First-principles data

K2AgZnCl5 (space group Cmc21) was studied in r2SCAN+rVV10, where its calculated band-gap energy equals 2.93 eV.

Within HSE06, Ba2CuSi2O7 (space group C2/c) is found to have a calculated band-gap energy of 3.92 eV.

C9H9CuIN3 (space group P-1) was studied in r2SCAN+rVV10, where its calculated band-gap energy equals 1.47 eV.

Al9Si2O16(BO3) (space group Cm) was studied in HSE06, where its calculated band-gap energy equals 6.80 eV.

Within HSE06, CaPa2Se6 (space group C2/m) is found to have a calculated band-gap energy of 2.33 eV.

Within HSE06, aluminium oxychloride (space group Pmmn) is found to have a calculated band-gap energy of 7.42 eV.

Within r2SCAN, TbZn2 (space group Imma) (remark: 4f levels left out) is found to have a calculated band-gap energy of 0.00 eV.

AgCr2S4 (space group P2/m) was studied in HSE06, where its calculated band-gap energy equals 0.00 eV.

Within r2SCAN+rVV10, GdFe(CN)6·4H2O (space group Cmcm) is found to have a calculated band-gap energy of 0.68 eV.

Within HSE06, K3Ru2O6 (space group R3) is found to have a calculated band-gap energy of 1.72 eV.

BaPtH6 (space group R-3m) was studied in HSE06, where its calculated band-gap energy equals 3.92 eV.

NaRuCl5 (space group C2/c) was studied in r2SCAN+rVV10, where its calculated band-gap energy equals 0.42 eV.

Within r2SCAN, CaMgZn11 (space group C2/m) is found to have a calculated band-gap energy of 0.00 eV.

olivine LiInGeO4 was studied in HSE06, where its calculated band-gap energy equals 4.26 eV.

FeHCl4 (space group P21/m) was studied in HSE06, where its calculated band-gap energy equals 3.27 eV.

Within r2SCAN, NbPtGa (space group F-43m) is found to have a calculated band-gap energy of 0.72 eV.

SrSnSb2 (space group I4/mcm) was studied in r2SCAN+rVV10, where its calculated band-gap energy equals 0.00 eV.

Fr2PdBr5 (space group P4/mmm) was studied in HSE06, where its calculated band-gap energy equals 1.08 eV.

orthorhombic MgC2O4·2H2O was studied in HSE06, where its calculated band-gap energy equals 5.62 eV.

calcium tungstate (space group P2/c) was studied in HSE06, where its calculated band-gap energy equals 4.97 eV.

LaZn2PN4 (space group I-42m) was studied in HSE06, where its calculated band-gap energy equals 3.21 eV.

GaIBr (space group P1) was studied in HSE06, where its calculated band-gap energy equals 2.81 eV.

Within HSE06, CuGa2(SeO3)4 (space group P21/c) is found to have a calculated band-gap energy of 4.00 eV.

CsAg2IBr2 (space group P21/m) was studied in HSE06, where its calculated band-gap energy equals 3.13 eV.

Sr2SnSe5 (space group P21212) was studied in HSE06, where its calculated band-gap energy equals 1.75 eV.

MoFe4Ni15 (space group P4/mmm) was studied in r2SCAN, where its calculated band-gap energy equals 0.00 eV.

Within HSE06, AlPS4 (space group P21/c) is found to have a calculated band-gap energy of 3.43 eV.

KBiGeO4 (space group P21/m) was studied in HSE06, where its calculated band-gap energy equals 4.23 eV.

V3TeI4Cl3 (space group Cm) was studied in HSE06, where its calculated band-gap energy equals 1.25 eV.

Fr3Fe2Cl8 (space group C2/m) was studied in r2SCAN+U+rVV10, where its calculated band-gap energy equals 0.00 eV.

Within r2SCAN, NiRhCuAl (space group F-43m) is found to have a calculated band-gap energy of 0.00 eV.

KPu2O7 (space group Cmmm) was studied in HSE06, where its calculated band-gap energy equals 0.00 eV.